Calculations on MgCdSi2Se6 (C2, no. 5) with hybrid DFT (HSE06) yield a calculated Eg of 3.19 eV.
Calculations on NaLi2NbSe4 (sodium lithium niobium selenide) (C2, no. 5) with DD-r2SCANH with spin-orbit coupling yield a calculated Eg of 2.32 eV.
With hybrid DFT (HSE06), we obtain for BeB2C2 (Pbcn, no. 60) a calculated Eg of 2.17 eV.
With hybrid DFT (HSE06), we obtain for Na2(NO3)(OH) (Cm, no. 8) a calculated Eg of 4.43 eV.
With hybrid DFT (HSE06), we obtain for ScSbO4 (I41md) a calculated Eg of 3.13 eV.
Calculations on LiHF2 (Pnnm, no. 58) with hybrid DFT (HSE06) yield a calculated Eg of 10.90 eV.
Calculations on TiGeO4 (I-4m2) with hybrid DFT (HSE06) yield a calculated Eg of 4.03 eV.
Calculations on Sr4SbAsO (I4mm, no. 107) with hybrid DFT (HSE06) yield a calculated Eg of 1.74 eV.